We ran r²SCAN on Al impurity in the Σ5 (001) twist GB of fcc Cu (substitutional at the most compressed Cu site, one solute per 0.64 nm²) (remark: this method missed its lab check) and found that its segregation energy ΔE_seg from a bulk Cu substitutional site (negative if bound) is 0.04 eV.